Computed values

Compound; Space group; System; Method; Result
orthorhombic PtFeGe2; No. 26; -; r²SCAN; "ρ_calc 10.89 g/cm^3; energy above the lowest-energy combination of other phases 78 meV/atom; E_coh 4.73 eV per atom; DOS(EF) 0.31 per eV per atom"
hexagonal CrMgY2C2N2; No. 194; -; PBEsol; "ρ_calc 5.21 g/cm^3; energy above the lowest-energy combination of other phases 187 meV/atom; DOS(EF) 0.12 per eV per atom"
rhombohedral NiCa4O5; No. 166; -; r²SCAN+U; "ρ_calc 3.92 g/cm^3; energy above the lowest-energy combination of other phases 40 meV/atom"
triclinic WRuO4N; No. 2; -; r²SCAN+rVV10; "ρ_calc 7.81 g/cm^3; energy above the lowest-energy combination of other phases 69 meV/atom; E_coh 6.00 eV per atom"
triclinic GaLaSiO5; No. 2; treated as non-magnetic; r²SCAN; "ρ_calc 5.30 g/cm^3; E_coh 6.19 eV per atom"
trigonal SnNi3Te4; No. 164; -; r²SCAN+rVV10; "ρ_calc 7.80 g/cm^3; energy above the lowest-energy combination of other phases 128 meV/atom; E_coh 3.67 eV per atom; DOS(EF) 0.37 per eV per atom"
monoclinic HgCuPCl; No. 12; -; r²SCAN+rVV10; "ρ_calc 5.02 g/cm^3; E_coh 2.60 eV per atom"
orthorhombic HfFeNiO5; No. 33; -; r²SCAN+U; "ρ_calc 7.06 g/cm^3; energy above the lowest-energy combination of other phases 68 meV/atom"